Calculated properties

- ilmenite-type LiNbO3 (R-3), (11-20) surface, 10.4 Å film: PBE (remark: doubtful: it includes the strain energy of another functional's geometry) surface formation energy 0.80 J/m2
- monoclinic InAlGa₂P₄ (Cm), (010) slab, 9.9 Å thick film: SevenNet-l3i5 (machine-learned potential) surface formation energy 0.63 J/m2
- tetragonal TiWO₄ (P-42₁m), (001) slab, 11.6 Å thick film: PET-OMat-S (machine-learned potential) surface formation energy 2.11 J/m2
- BaFe2PAs (I4mm), (100) surface, 7.8 Å film: revPBE (remark: doubtful: it includes the strain energy of another functional's geometry) surface formation energy 1.22 J/m2
- tetragonal LaNiBP (P4/nmm), (100) slab, 6.0 Å thick film: r2SCAN surface formation energy 1.28 J/m2
- tetragonal FeCu₄Al₅ (P4/mmm), (101) slab, 5.7 Å thick film: PBEsol (remark: doubtful) surface formation energy 1.90 J/m2
- hexagonal BaPtSb (P-6m2), (11-20) slab, 11.5 Å thick film: PBE surface formation energy 0.68 J/m2
- hexagonal NbSi₂, (0001) slab, 8.8 Å thick film: PBEsol surface formation energy 2.50 J/m2
- orthorhombic CoNiGeSi (Pmc2₁), (010) slab, 5.8 Å thick film: LDA (remark: doubtful: it includes the strain energy of another functional's geometry) surface formation energy 2.52 J/m2
- 4H-Ag (P6₃/mmc), (0001) slab, 16.3 Å thick film: rSCAN (remark: doubtful: it includes the strain energy of another functional's geometry) surface formation energy 0.90 J/m2; vs lab value: Ag (Fm-3m): mean surface energy 1.13 J/m² (solid-vapor interface)
- cubic NiSi₂ (Fm-3m), (111) slab, 12.4 Å thick film: MACE-MPA-0 (machine-learned potential) surface formation energy 1.14 J/m2
- tetragonal SnSiO₄ (P-42₁m), (100) slab, 4.5 Å thick film: PET-MAD-S 1.6 (machine-learned potential) surface formation energy 0.58 J/m2
- bcc Fe, (110) slab, 11.8 Å thick film: SevenNet-0 (machine-learned potential) surface formation energy 1.25 J/m2; vs lab value: Fe (Im-3m): mean surface energy 1.95 J/m² (in ultra high vacuum or helium)
- orthorhombic TiSe (Pnma), (001) slab, 6.3 Å thick film: LDA (remark: doubtful: it includes the strain energy of another functional's geometry) surface formation energy 1.08 J/m2
- trigonal MoNbAs₂ (P-3m1), (10-10) slab, 11.5 Å thick film: r²SCAN+SOC (remark: doubtful: it includes the strain energy of another functional's geometry) surface formation energy 1.36 J/m2
- Ta2O5 (Cmmm), (110) surface, 3.7 Å film: SevenNet-0+D3(BJ) (machine-learned potential) surface formation energy 0.76 J/m2